Computed values

| Crystal | Symmetry | System | Functional | Remark | Bulk modulus [GPa] |
|---|---|---|---|---|---|
| Nb2Ru5Co | Pmmm | - | PET-OMat-S (machine-learned potential) | - | 249 |
| Nb4Ru5Pt | C2/m | - | PBEsol | - | 263 |
| GdCuO2 | R-3m | - | SevenNet-l3i5 (machine-learned potential) | - | 111 |
| Hf3GeO8 | I-42m | fixed Hf3SiO8 cell | r²SCAN | - | 253 |
| SnSi5 | R32 | - | GAM | - | 81 |
| Ga4GeSb2Se | I-42m | - | r²SCAN | - | 55 |
| MnCu5 | Cmmm | - | r²SCAN | - | 145 |
| RbCuF6 | R-3 | - | HSE06 | - | 12 |
| CrCo | Pm-3m | fixed CrAl cell | r²SCAN | - | 30 |
| Hf3Ta2TiN6 | P3m1 | - | MACE-MPA-0 (machine-learned potential) | - | 297 |
| AuTaF6 | P42/mcm | fixed AgTaF6 cell | HSE06 | - | 34 |
| CuCoSe2 | P-4m2 | - | r²SCAN+rVV10 | not the ground state; doubtful | 28 |